Simulation summary

According to harmonic transition-state theory on optB88-vdW//rev-vdW-DF2, the reaction Ir(acac)(CO)2* + O* → Ir(acac)(CO)* + CO2* on Ir(100) (acac: acetylacetonate) (remark: the same calculation in rev-vdW-DF2 missed its lab check on barriers; only an estimate, as no saddle converged) has a log10 of the forward rate constant in s⁻¹ at 200 °C, per site at unit coverages of -0.3, a log10 of the forward rate constant in s⁻¹ at 300 °C, per site at unit coverages of 1.9, a log10 of the forward rate constant in s⁻¹ at 400 °C, per site at unit coverages of 3.4 and a log₁₀(k_−1/s⁻¹), reverse step, per site with θ = 1 for each reacting adsorbate, T = 300 °C of 5.6.